InGaZnO₄ in a low-density amorphous state at 4.75 g/cm³, O atom (of a hydroxyl; neighbours Ga at 1.81 Å (which has 4 O), Zn at 1.96 Å (4 O); H at 1.034 Å; 1.03 Å from the defect) at interstitial H (charge +1; as a hydroxyl; nearest metals Ga at 2.2 Å, Zn at 2.3 Å, Zn at 2.4 Å, In at 3.1 Å and Ga at 3.1 Å)
functional: HSE06 on r2SCAN geometries
remark: such values missed their lab check; a learned potential made the glass; includes a lasting rearrangement of the glass
oxygen-17 quadrupolar coupling C_Q: 5.14 MHz
electric-field-gradient (EFG) asymmetry η: 0.25